Computed values

crystal & space group & theory & electron band mass [mₑ] \\
\hline
Tl$_{2}$PtHfS$_{4}$ & I4/mcm & GGA-PBE & 0.38 \\
CdSbS2Cl & Pnma & r²SCAN & 0.44 \\
Ba$_{3}$SeS$_{2}$ & P$\bar{3}$m1 & r²SCAN & 0.45 \\
NbVO5 & Cmcm & r2SCAN+rVV10 & 0.65 \\
cadmium chloride & R$\bar{3}$m & r2SCAN+rVV10 & 0.39 \\
PdZr2SeS3 & Pm & r²SCAN & 0.68 \\
Bi$_{2}$TeO$_{6}$ & Cmce & r²SCAN & 0.49 \\
thallium selenite & C2/m & r2SCAN+rVV10 & 0.58 \\